Au9Ga2Bi intermetallic [P6/mmm]
functional: r2SCAN
interband ε2 (3 eV): 9.9
interband ε2 (5 eV): 5.4

silver gold antimonide (AgAuSb) [F-43m]
functional: r2SCAN
remark: metallic, and in good metals electrons carry most of the heat
bulk over shear modulus: 9.40
longitudinal sound speed: 3.12 km/s
transverse sound speed: 0.95 km/s
mean sound speed: 1.09 km/s
Debye temperature: 114 K
minimum lattice thermal conductivity: 0.35 W/(m K)

Ca2YPt intermetallic [P4mm]
functional: r2SCAN
resistivity times mean free path along worst axis: 20.7 ×10⁻¹⁶ Ω m²

TiCoRuZn intermetallic [F-43m]
functional: r2SCAN
colour CIELAB (L*): 78
colour CIELAB (a*): -1
colour CIELAB (b*): -1
colour CIELAB (C*): 2

SrPtSn intermetallic [P-62m]
functional: r2SCAN
width of hyperbolic range: 0.00 eV
mean interband ε2 from 800 to 2500 nm: 25

strontium lanthanum titanium oxide (Sr3LaTi4O12) [Amm2]
functional: r2SCAN+U
resistivity times mean free path along worst axis: 43.2 ×10⁻¹⁶ Ω m²
spin polarisation of current: 100 %

MgTaPd4 intermetallic [C2/m]
functional: r2SCAN
calculated band gap: 0.0 eV

lithium protactinium hafnium selenide (Li4Pa3HfSe8) [R-3m]
functional: r2SCAN
states at the Fermi level: 0.34 per eV per atom